Simulation summary

DFT (PBEsol) predicts that LaPdNiGe2 (space group P4/nmm, No. 129) has an elastic stiffness constant C33 of 184.2 GPa, an elastic stiffness constant C44 of 70.44 GPa, a Poisson's ratio (Hill) of 0.322, a polycrystalline P-wave velocity of 4.756 km/s, an isotropic aggregate VS of 2.439 km/s and a Debye temperature from elastic constants of 312.6 K.
DFT (PBEsol) predicts that NbCrGaC (space group P6_3mc, No. 186) has an elastic stiffness constant C33 of 291.4 GPa, an elastic stiffness constant C44 of 140.7 GPa, a Poisson's ratio (Hill) of 0.264, a polycrystalline P-wave velocity of 6.643 km/s, an isotropic aggregate VS of 3.764 km/s and a Debye temperature from elastic constants of 536.6 K.
DFT (PBEsol) predicts that Y2ZrAs3 (space group I4/mmm) has an elastic stiffness constant C33 of 244.7 GPa, an elastic stiffness constant C44 of 42.67 GPa, a Poisson's ratio (Hill) of 0.238, a polycrystalline P-wave velocity of 5.391 km/s, an isotropic aggregate VS of 3.162 km/s and a Debye temperature from elastic constants of 371.5 K.
DFT (PBEsol) gives Sc4RuCu2Ga (space group R-3m, No. 166) an elastic stiffness constant C33 of 198.3 GPa, an elastic stiffness constant C44 of 46.54 GPa, a Poisson's ratio (Hill) of 0.299, a polycrystalline P-wave velocity of 5.431 km/s, an isotropic aggregate VS of 2.909 km/s and a Debye temperature from elastic constants of 377.7 K.
DFT (PBEsol) predicts that LaPtPdIn (space group P6_3mc, No. 186) has an elastic stiffness constant C33 of 140.3 GPa, an elastic stiffness constant C44 of 36.61 GPa, a Poisson's ratio (Hill) of 0.348, a polycrystalline P-wave velocity of 3.787 km/s, an isotropic aggregate VS of 1.827 km/s and a Debye temperature from elastic constants of 220.5 K.
r2SCAN meta-GGA predicts that Ta2RuPdSn2 (space group I-42d, No. 122) has an elastic stiffness constant C33 of 255.9 GPa, an elastic stiffness constant C44 of 77.56 GPa, a Poisson's ratio (Hill) of 0.318, a polycrystalline P-wave velocity of 4.839 km/s, an isotropic aggregate VS of 2.499 km/s and a Debye temperature from elastic constants of 308.2 K.
r2SCAN meta-GGA predicts that HfZr3Pd2 (space group P4mm, No. 99) has an elastic stiffness constant C33 of 157.1 GPa, an elastic stiffness constant C44 of 66.34 GPa, a Poisson's ratio (Hill) of 0.323, a polycrystalline P-wave velocity of 4.692 km/s, an isotropic aggregate VS of 2.401 km/s and a Debye temperature from elastic constants of 295.8 K.
DFT (PBEsol) gives Hf2ZrC2N (space group P-3m1) an elastic stiffness constant C33 of 488.5 GPa, an elastic stiffness constant C44 of 200.4 GPa, a Poisson's ratio (Hill) of 0.197, a polycrystalline P-wave velocity of 6.786 km/s, an isotropic aggregate VS of 4.170 km/s and a Debye temperature from elastic constants of 595.8 K.
DFT (PBEsol) gives MgIn2P2 (space group P6_3/mmc, No. 194) an elastic stiffness constant C33 of 127.0 GPa, an elastic stiffness constant C44 of 25.06 GPa, a Poisson's ratio (Hill) of 0.274, a polycrystalline P-wave velocity of 4.751 km/s, an isotropic aggregate VS of 2.653 km/s and a Debye temperature from elastic constants of 311.8 K.
DFT (PBEsol) gives YTi6Sn4 (space group R-3m, No. 166) an elastic stiffness constant C33 of 241.8 GPa, an elastic stiffness constant C44 of 30.07 GPa, a Poisson's ratio (Hill) of 0.376, a polycrystalline P-wave velocity of 4.732 km/s, an isotropic aggregate VS of 2.111 km/s and a Debye temperature from elastic constants of 264.3 K.
DFT (PBEsol) predicts that Ti2VMoC4 (space group R3m, No. 160) has an elastic stiffness constant C33 of 534.0 GPa, an elastic stiffness constant C44 of 222.9 GPa, a Poisson's ratio (Hill) of 0.227, a polycrystalline P-wave velocity of 9.598 km/s, an isotropic aggregate VS of 5.704 km/s and a Debye temperature from elastic constants of 883.4 K.
DFT (PBEsol) gives AlSiO3 (space group P-31m, No. 162) an elastic stiffness constant C33 of 241.8 GPa, an elastic stiffness constant C44 of 59.02 GPa, a highest Gamma-point phonon wavenumber of the calculated cell of 909.5 1/cm, a Poisson's ratio (Hill) of 0.262, a polycrystalline P-wave velocity of 9.363 km/s and an isotropic aggregate VS of 5.317 km/s.
DFT (PBEsol) predicts that TaNiGa (space group P-62m, No. 189) has an elastic stiffness constant C33 of 268.4 GPa, an elastic stiffness constant C44 of 125.4 GPa, a Poisson's ratio (Hill) of 0.309, a polycrystalline P-wave velocity of 5.157 km/s, an isotropic aggregate VS of 2.712 km/s and a Debye temperature from elastic constants of 375.5 K.
DFT (PBEsol) predicts that HfTi4C2N3 (space group I4mm, No. 107) has an elastic stiffness constant C33 of 568.3 GPa, an elastic stiffness constant C44 of 172.9 GPa, a Poisson's ratio (Hill) of 0.208, a polycrystalline P-wave velocity of 8.662 km/s, an isotropic aggregate VS of 5.258 km/s and a Debye temperature from elastic constants of 801.5 K.
r2SCAN meta-GGA gives TaNb6Co6 (space group R-3m) an elastic stiffness constant C33 of 382.6 GPa, an elastic stiffness constant C44 of 87.29 GPa, a Poisson's ratio (Hill) of 0.294, a polycrystalline P-wave velocity of 6.135 km/s, an isotropic aggregate VS of 3.316 km/s and a Debye temperature from elastic constants of 456.0 K.
DFT (PBEsol) gives Ta4C2SbAs (space group P-6m2) an elastic stiffness constant C33 of 357.9 GPa, an elastic stiffness constant C44 of 131.2 GPa, a Poisson's ratio (Hill) of 0.281, a polycrystalline P-wave velocity of 5.221 km/s, an isotropic aggregate VS of 2.882 km/s and a Debye temperature from elastic constants of 390.5 K.
DFT (PBEsol) gives NbWMo3 (space group I4mm) an elastic stiffness constant C33 of 466.6 GPa, an elastic stiffness constant C44 of 101.4 GPa, a Poisson's ratio (Hill) of 0.304, a polycrystalline P-wave velocity of 6.013 km/s, an isotropic aggregate VS of 3.191 km/s and a Debye temperature from elastic constants of 423.1 K.
PBEsol+D3 predicts that LiCuGa2Se4 (space group I-42m, No. 121) has an elastic stiffness constant C33 of 76.09 GPa, an elastic stiffness constant C44 of 27.35 GPa, a highest Gamma-point phonon wavenumber of the calculated cell of 413.5 1/cm, a Poisson's ratio (Hill) of 0.330, a polycrystalline P-wave velocity of 4.114 km/s and an isotropic aggregate VS of 2.071 km/s.
DFT (PBEsol) gives NiCuAl3 (space group R3m) an elastic stiffness constant C33 of 285.5 GPa, an elastic stiffness constant C44 of 64.08 GPa, a Poisson's ratio (Hill) of 0.294, a polycrystalline P-wave velocity of 6.291 km/s, an isotropic aggregate VS of 3.396 km/s and a Debye temperature from elastic constants of 475.0 K.
DFT (PBEsol) predicts that Cs3PtO4 (space group I4/mmm) has an elastic stiffness constant C33 of 37.11 GPa, an elastic stiffness constant C44 of 10.04 GPa, a Poisson's ratio (Hill) of 0.297, a polycrystalline P-wave velocity of 2.962 km/s, an isotropic aggregate VS of 1.592 km/s and a Debye temperature from elastic constants of 189.5 K.
DFT (PBEsol) predicts that V3Ru4Zn (space group R-3m, No. 166) has an elastic stiffness constant C33 of 423.1 GPa, an elastic stiffness constant C44 of 114.1 GPa, a Poisson's ratio (Hill) of 0.310, a polycrystalline P-wave velocity of 6.517 km/s, an isotropic aggregate VS of 3.422 km/s and a Debye temperature from elastic constants of 483.8 K.
HSE06 hybrid DFT gives Zr3In2Al (space group P4/mmm, No. 123) an elastic stiffness constant C33 of 165.1 GPa, an elastic stiffness constant C44 of 88.41 GPa, a Poisson's ratio (Hill) of 0.252, a polycrystalline P-wave velocity of 5.156 km/s, an isotropic aggregate VS of 2.968 km/s and a Debye temperature from elastic constants of 356.0 K.
DFT (PBEsol) gives Ta3Nb3Pt2 (space group R32, No. 155) an elastic stiffness constant C33 of 325.5 GPa, an elastic stiffness constant C44 of 125.1 GPa, a Poisson's ratio (Hill) of 0.316, a polycrystalline P-wave velocity of 4.936 km/s, an isotropic aggregate VS of 2.559 km/s and a Debye temperature from elastic constants of 332.2 K.
GAM predicts that HgZnSn2Sb4 (space group I-4, No. 82) has an elastic stiffness constant C33 of 47.79 GPa, an elastic stiffness constant C44 of 23.32 GPa and a Poisson's ratio (Hill) of 0.253.